Computed values

bare cubic-phase TaN(100) with a distortion, tetrakis(dimethylamido)hafnium adsorbed on a full inhibitor layer of aniline (bound by aniline → C6H6N* + ½ H2; 3.9 per nm²), less one molecule per cell,, lateral cell area: 1.54 nm²
functional: optB88-vdW//r2SCAN+rVV10
remark: not checked against measurements; its electronic state is in doubt; the ideal slab's distortion is peculiar to this cell
molecular adsorption energy (negative if bound): -1.25 eV

bare (0001) face of ruthenium, reaction HfCp(NMe2)3 → C11H22HfN3* + H* (by C-H scission; HfCp(NMe2)3 = (cyclopentadienyl)tris(dimethylamido)hafnium) at a full inhibitor layer of butyl(dimethylamino)dimethylsilane (bound by SiMe2(nBu)(NMe2) → SiC8H20N* + ½ H2; 1.9 per nm²), less one molecule per cell,, 1.57 nm² supercell, gas pressure 10 Pa
functional: transition-state theory on r2SCAN+rVV10
remark: not checked against measurements; an unconfirmed saddle; assumes that the H is carried off; the inhibitors move aside, over an unknown barrier; with estimated vibrations
log10 of the net rate per site in s⁻¹, ignoring competing reactions (150 °C): 4.1
log10 of the net rate per site in s⁻¹, ignoring competing reactions (250 °C): 4.1
log10 of the net rate per site in s⁻¹, ignoring competing reactions (350 °C): 4.0

bare (111) face of platinum, tetraisopropoxohafnium adsorbed, lateral cell area: 1.67 nm²
functional: r2SCAN+rVV10
remark: its electronic state is in doubt
shortest distance from the molecule's Hf to the surface's Pt: 2.83 Å
shortest distance from the molecule's O to the surface's Pt: 2.09 Å
elongation of the molecule's most stretched Hf-O bond on adsorption: 11 %
net Bader charge of the adsorbed molecule: 0.29 e

bare (110) face of molybdenum, MoCl5 adsorbed on a full inhibitor layer of (dimethylamino)dimethyl(octyl)silane (bound by SiMe2(nOct)(NMe2) → SiC12H28N* + ½ H2; 2.6 per nm²), less one molecule per cell,, lateral cell area: 1.54 nm²
functional: transition-state theory on r2SCAN+rVV10
remark: not checked against measurements; the inhibitors move aside, over an unknown barrier; with estimated vibrations
Arrhenius activation energy of molecular desorption (400 °C): 6.75 eV
log10 of the prefactor of molecular desorption in s⁻¹ (400 °C): 18.1
log10 of the rate constant of molecular desorption in s⁻¹ (250 °C): -47.0
log10 of the rate constant of molecular desorption in s⁻¹ (400 °C): -32.5
log10 of the rate constant of molecular desorption in s⁻¹ (550 °C): -23.3

clean NiAl(110) surface, reaction Ru(tmm)(CO)3 → C7H5O3Ru* + H* (by C-H scission; Ru(tmm)(CO)3 = tricarbonyl(trimethylenemethane)ruthenium), 0.92 nm² supercell, gas pressure 10 Pa
functional: transition-state theory on rev-vdW-DF2//r2SCAN+rVV10
remark: this method missed its lab check on sticking probabilities; a higher saddle may lie on the way; with estimated vibrations
log10 of the reverse rate constant in s⁻¹ (250 °C): 7.4
log10 of the reaction probability per collision (250 °C): -1.1

clean TiN(100) surface, reaction Mo(cht)(CO)3 → C10H7MoO3* + H* (by C-H scission, on the surface's metal atoms; Mo(cht)(CO)3 = tricarbonyl(cycloheptatriene)molybdenum) at a full inhibitor layer of bis(dimethylamino)dimethylsilane (bound by SiMe2(NMe2)2 → SiC4H12N* + C2H6N*; 1.1 per nm²), less one molecule per cell,, 1.78 nm² supercell, gas pressure 10 Pa
functional: transition-state theory on r2SCAN+rVV10
remark: not checked against measurements; assumes that the H is carried off; with estimated vibrations
log10 of the net rate per site in s⁻¹, ignoring competing reactions (150 °C): -3.5
log10 of the net rate per site in s⁻¹, ignoring competing reactions (250 °C): -0.4
log10 of the net rate per site in s⁻¹, ignoring competing reactions (350 °C): 1.8

bare (111) face of rhodium, reaction [C4H9S]* + MoCl5 → Cl* + [C4H9S]MoCl4 at a full inhibitor layer of butanethiol (bound by BuSH → C4H9S* + ½ H2; 7.0 per nm²), less one molecule per cell,, 0.99 nm² supercell, gas pressure 10 Pa
functional: transition-state theory on r2SCAN+rVV10
remark: not checked against measurements; a higher saddle may lie on the way; a lower path may exist; each molecule is taken to wait as the bound ion; from a constrained structure, not a true saddle; r2SCAN+rVV10's magnetism here may be an artefact; the adsorbed precursor is ionized, so this holds only at about one per cell; the reference layer relaxed to a lower form; the true top may be higher; with estimated vibrations
log10 of the net rate per site in s⁻¹, ignoring competing reactions (250 °C): -22.1
log10 of the net rate per site in s⁻¹, ignoring competing reactions (400 °C): -17.4
log10 of the net rate per site in s⁻¹, ignoring competing reactions (550 °C): -14.5

pristine C54-TiSi$_2$(001), MoO2Cl2 adsorbed on a full inhibitor layer of butylphosphonic acid (bound by BuPO3H2 → PC4H10O3* + H*; 3.8 per nm²), less one molecule per cell,, 1.57 nm² supercell, gas pressure 10 Pa
functional: transition-state theory on rev-vdW-DF2//r2SCAN+rVV10
remark: not checked against measurements; the slab has a lower form; with estimated vibrations
log10 of the equilibrium fractional coverage by the intact molecule, ignoring reactions (400 °C): -4.7

OH/NH-covered β-Si$_3$N$_4$(0001), with 6.0 OH nm⁻² and 6.0 NH nm⁻², reaction N-H* + Mo(PhEt)2 → N-Mo(PhEt)(PhEt·H)* (Mo(PhEt)2 = bis(ethylbenzene)molybdenum), lateral cell area: 1.50 nm²
functional: r2SCAN+rVV10
remark: not checked against measurements; a structure isn't fully relaxed; the path runs on past a lower product; the slab has a lower form
reaction energy (from the separated reactants to the adsorbed products): 3.68 eV

w-CoO(0001) with a bridging OH density of 5.7 × 10¹⁴ cm⁻² (Co native oxide model), reaction O-H* + SiMe2(NMe2)2 → O-SiMe2(NMe2)* + HNMe2 (SiMe2(NMe2)2 = bis(dimethylamino)dimethylsilane), 1.40 nm² supercell, gas pressure 10 Pa
functional: transition-state theory on rev-vdW-DF2//r2SCAN+rVV10
remark: this method missed its lab check on sticking probabilities; a lower path may exist; includes a rearrangement of the surface; this method nearly closes the oxide's gap; with estimated vibrations
log10 of the net rate per site in s⁻¹, ignoring competing reactions (150 °C): -4.9
log10 of the net rate per site in s⁻¹, ignoring competing reactions (250 °C): -4.6
log10 of the net rate per site in s⁻¹, ignoring competing reactions (350 °C): -4.3
log10 of the net rate per site in s⁻¹, ignoring competing reactions (450 °C): -4.1

bare (111) face of iridium, MoO2Cl2 adsorbed on a full inhibitor layer of aniline (bound by aniline → aniline*; 1.3 per nm²), 1.59 nm² supercell, gas pressure 10 Pa
functional: transition-state theory on rev-vdW-DF2//r2SCAN+rVV10
remark: not checked against measurements; with estimated vibrations
log10 of the equilibrium fractional coverage by the intact molecule, ignoring reactions (400 °C): 0.0

bare (110) face of tungsten, reaction Mo(MeCp)(CO)2(NO) → Mo(MeCp)(CO)2(NO)* (between the inhibitors; Mo(MeCp)(CO)2(NO) = dicarbonyl(methylcyclopentadienyl)(nitrosyl)molybdenum) at a full inhibitor layer of butanethiol (bound by BuSH → C4H9S* + ½ H2; 6.1 per nm²), less one molecule per cell,, 1.48 nm² supercell, gas pressure 10 Pa
functional: transition-state theory on rev-vdW-DF2//r2SCAN+rVV10
remark: not checked against measurements; from a constrained structure, not a true saddle; the reference layer relaxed to a lower form; the top may be a constrained point on the way into the layer; with estimated vibrations
Arrhenius activation energy of the reaction from the adsorbed state (250 °C): 1.57 eV
log10 of the rate constant of the reaction from the adsorbed state in s⁻¹ (250 °C): -3.1
log10 of the reverse rate constant in s⁻¹ (250 °C): -10.0
log10 of the reaction probability per collision (250 °C): -16.7

amorphous HfO$_2$ film surface with an areal OH density of 6.7/nm², reaction Hf(NMe2)4 → HfC8H24N4(H)* (in which the surface's O-H bond parts, with what it took from the surface in brackets; Hf(NMe2)4 = tetrakis(dimethylamido)hafnium) at a full inhibitor layer of 1-octanethiol (bound by OctSH + OH* → C8H17S* + H2O; 4.2 per nm²), 1.19 nm² supercell, gas pressure 10 Pa
functional: transition-state theory on HSE06-D3(BJ)//r2SCAN+rVV10
remark: not checked against measurements; from a constrained structure, not a true saddle; one patch of a glass that a learned potential made; with estimated vibrations
log10 of the rate constant of the reaction from the adsorbed state in s⁻¹ (250 °C): -28.1

amorphous WO3 with 4.1 OH per nm² (a model of tungsten's native oxide), carrying the product of O-H* + Mo(cht)(CO)3 → O-Mo(CO)3(cht·H)*, reaction Mo(CO)3(cht·H)* + H2 → MoH(CO)3* + cht·H2, lateral cell area: 1.46 nm²
functional: optB88-vdW//r2SCAN+rVV10
remark: not checked against measurements; one patch of a glass that a learned potential made; the precursor's own reaction is doubtful
reaction energy (from the separated reactants to the separated products, with the surface annealed): 0.51 eV

bare (0001) face of cobalt, bis(ethylbenzene)molybdenum adsorbed, lateral cell area: 1.47 nm²
functional: rev-vdW-DF2//r2SCAN+rVV10
remark: this method missed its lab check on desorption; a structure isn't fully relaxed; the adsorbed molecule has a nearly broken bond
molecular adsorption energy (negative if bound): -1.69 eV

bare Cu(111), H2 adsorbed on a full inhibitor layer of butyl(dimethylamino)dimethylsilane (bound by SiMe2(nBu)(NMe2) → SiC8H20N* + ½ H2; 1.3 per nm²), 1.48 nm² cell
functional: r2SCAN+rVV10
shortest distance from the molecule's H to the surface's Cu: 3.18 Å
net Bader charge of the adsorbed molecule: -0.02 e

amorphous Al$_2$O$_3$ film surface with an areal OH density of 7.2/nm², reaction C8H11O2Si* + H2 → C8H12O2Si + H* at a full inhibitor layer of trimethoxy(phenyl)silane (bound by SiPh(OMe)3 + H* → SiC8H11O2* + CH4O; 1.8 per nm²), 1.11 nm² supercell, gas pressure 10 Pa
functional: transition-state theory on HSE06-D3(BJ)//r2SCAN+rVV10
remark: r2SCAN+rVV10 missed its lab check on layers' densities and losses; a higher saddle may lie on the way; one patch of a glass that a learned potential made; the slab has a lower form
Arrhenius activation energy of the reaction from the adsorbed state (250 °C): 1.95 eV
log10 of the rate constant of the reaction from the adsorbed state in s⁻¹ (250 °C): -8.3
log10 of the reaction probability per collision (250 °C): -21.8

Cu2O(100) with 5.6 bridging OH per nm² (a model of copper's native oxide), carrying the product of MoCp2H2 → MoH(C5H5)2* + H*, reaction MoH(C5H5)2* + H2 → MoH2(C5H5)* + CpH, lateral cell area: 1.43 nm²
functional: r2SCAN+rVV10
remark: not checked against measurements
activation barrier (from the adsorbed state): 2.04 eV
transition-state energy (relative to the separated reactants): 1.94 eV
reaction energy (from the separated reactants to the adsorbed products): 0.53 eV
reaction energy (from the separated reactants to the separated products): 1.69 eV
desorption energy of the gaseous product: 1.16 eV

hydroxylated monoclinic ZrO$_2$($\bar{1}$11), with 4.5 bridging OH per nm², carrying the product of O-H* + MoO$_2$Br$_2$ → O-MoO$_2$Br* + HBr, reaction MoO2Br* + H2 → MoHO2* + HBr, 1.33 nm² supercell, gas pressure 10 Pa
functional: transition-state theory on rev-vdW-DF2//r2SCAN+rVV10
remark: not checked against measurements; the adsorbed and transition states count from slightly different forms of the surface; the reference surface relaxed to a lower form
Arrhenius activation energy of the reaction from the adsorbed state (250 °C): 1.59 eV
log10 of the rate constant of the reaction from the adsorbed state in s⁻¹ (250 °C): -3.9

β-Mo$_2$N-type W$_2$N(001), tetragonal, bare, bis(ethylcyclopentadienyl)ruthenium adsorbed, lateral cell area: 1.46 nm²
functional: r2SCAN+rVV10
remark: not checked against measurements; crowded by its periodic images; the adsorbed molecule has a nearly broken bond; the slab has a lower form
molecular adsorption energy (negative if bound): -4.42 eV

amorphous Ta$_2$O$_5$ film surface with an areal OH density of 4.7/nm², inhibitor layer of (dimethylamino)trimethylsilane (bound by SiMe3(NMe2) + H* → SiC3H9* + C2H7N), lateral cell area: 1.27 nm²
functional: optB88-vdW//r2SCAN+rVV10
remark: r2SCAN+rVV10 missed its lab check on layers' densities and losses; one patch of a glass that a learned potential made; the slab has a lower form
saturation coverage (until sites run out or further molecules gain over 0.7 eV less than the first): 3.9 molecules per nm²

Si(100)(2×1) saturated with one NH$_2$/H pair per dimer (all NH$_2$ on one side of the row), reaction Si-H* + MoOCl4 → Si-(MoOCl4·H)*, lateral cell area: 1.18 nm²
functional: r2SCAN+rVV10
length of the new H-Mo bond in the product: 1.70 Å
length of the new O-Si bond in the product: 1.65 Å

methylated a-SiO$_2$ representing SiOCH, with surface densities of 2.8 nm⁻² for Si-CH$_3$ and 1.4 nm⁻² for OH, reaction [C7H18NO2Si]* + Ru(tmm)(CO)3 → [C7H18NO2Si]Ru(tmm)(CO)2* + CO (Ru(tmm)(CO)3 = tricarbonyl(trimethylenemethane)ruthenium) at a full inhibitor layer of (3-aminopropyl)triethoxysilane (bound by APTES + H* → SiC7H18NO2* + C2H6O; 0.7 per nm²), 1.45 nm² supercell, gas pressure 10 Pa
functional: transition-state theory on optB88-vdW//r2SCAN+rVV10
remark: not checked against measurements; an unconfirmed saddle; one patch of a glass that a learned potential made; the slab may have a lower form; with estimated vibrations
log10 of the net rate per site in s⁻¹, ignoring competing reactions (150 °C): -12.5
log10 of the net rate per site in s⁻¹, ignoring competing reactions (250 °C): -10.2
log10 of the net rate per site in s⁻¹, ignoring competing reactions (350 °C): -8.6

hydroxyl-covered hexagonal La$_2$O$_3$(0001) (OH coverage 10.0 nm⁻²), reaction O-H* + HfCl4 → O-HfCl3* + HCl at a full inhibitor layer of butanethiol (bound by BuSH + OH* → C4H9S* + H2O; 5.8 per nm²), less one molecule per cell,, 1.20 nm² supercell, gas pressure 10 Pa
functional: transition-state theory on ωB97M-V//r2SCAN+rVV10
remark: not checked against measurements; from a constrained structure, not a true saddle; the separated products may be too high; the slab has a lower form; the surface has many forms, and lower ones may exist; the true top may be higher; with estimated vibrations
log10 of the net rate per site in s⁻¹, ignoring competing reactions (150 °C): -0.2
log10 of the net rate per site in s⁻¹, ignoring competing reactions (250 °C): -0.2
log10 of the net rate per site in s⁻¹, ignoring competing reactions (350 °C): -0.2

GaN(0001) surface terminated by OH on three quarters of the top Ga and by H$_2$O on the remaining quarter, reaction O-H* + MoF6 → O-MoF5* + HF, lateral cell area: 1.05 nm²
functional: ωB97M-V//r2SCAN+rVV10
remark: r2SCAN+rVV10 missed its lab check on barriers; a higher saddle may lie on the way; includes a surface proton's move; the polar slab has an unscreened field; the slab has a lower form
activation barrier (from the adsorbed state): 0.59 eV

Si0.5Ge0.5(100), with OH on each dimer's Si and H on its Ge, on alternate sides of the row, reaction O-H* + Hf(NMe2)4 → O-Hf(NMe2)3* + HNMe2 (Hf(NMe2)4 = tetrakis(dimethylamido)hafnium) at a full inhibitor layer of (dimethylamino)trimethylsilane (bound by SiMe3(NMe2) + H* → SiC3H9* + C2H7N; 3.3 per nm²), less one molecule per cell,, 1.22 nm² cell
functional: ωB97M-V//r2SCAN+rVV10
remark: not checked against measurements; from a constrained structure, not a true saddle; one random arrangement of the alloy
transition-state energy (relative to the separated reactants): -0.78 eV
activation barrier (from the adsorbed state): 0.19 eV

hydroxylated wz-ZnO(0001) slab with a bridging OH surface density of 5.6 nm⁻², MoCl5 adsorbed on a full inhibitor layer of aniline (bound by aniline + OH* → C6H6N* + H2O; 4.9 per nm²), lateral cell area: 1.44 nm²
functional: transition-state theory on r2SCAN+rVV10
remark: not checked against measurements; the adsorbed precursor is ionized, so this holds only at about one per cell; the polar slab has an unscreened field; with estimated vibrations
Arrhenius activation energy of molecular desorption (400 °C): 0.84 eV
log10 of the prefactor of molecular desorption in s⁻¹ (400 °C): 16.5
log10 of the rate constant of molecular desorption in s⁻¹ (250 °C): 8.4
log10 of the rate constant of molecular desorption in s⁻¹ (400 °C): 10.3
log10 of the rate constant of molecular desorption in s⁻¹ (550 °C): 11.4